crystal; space group; system; method; result
Cu₂Co₂MoNb₃; P4mm, tetragonal; -; OFR2; D(E) averaged from about 0.2 eV below to about 0.2 eV above EF 1.007 states/eV per atom
NiCr₅Nb₆; Immm, orthorhombic; under uniaxial strain of -1.2% in the [001] direction; DFT (r2SCAN); "D(E) averaged from about 0.4 eV below to about 0.4 eV above EF 0.903 states/eV per atom; strain energy per atom 0.797 meV atom⁻¹; longitudinal stress in uniaxial tension (+) or compression (−) -1.712 GPa"
Mg4S2SeTe; P3m1; +2% biaxial strain in the (0001) plane, other dimensions held; AM05; theoretical band gap 1.5 eV
Nb4Pt3Rh; Pmmm; -; PET-OMat-S (machine-learned potential); formation energy per atom -0.6 eV atom⁻¹